Computed values

HSE06-D3(BJ)//r2SCAN+rVV10 with a CCSD(T) cluster correction gives the etch step (*O)3SiF + PF3(g) → (*O)2SiF2 + *OPF2 (PF3 breaking the Si-O back bond) on SiO2 (amorphous, OH surface density 4.1/nm²) (at the Si that starts bonded to F at 1.58, O at 1.60, O at 1.61 and O at 1.63 Å, whose 1.63 Å bond breaks, 1.45 nm² cell) (remark: r2SCAN+rVV10 missed its lab check on barriers; one patch of a glass that a learned potential made; one site of one small amorphous model; the reference surface relaxed to a lower form; the surface is metastable, as it has a lower form) an activation energy from the adsorbed state of 2.31 eV, a TS energy relative to isolated reactants of 1.88 eV, a reverse barrier height of 3.18 eV and an overall reaction barrier, taken as the greatest climb from any state to one after it of 2.31 eV.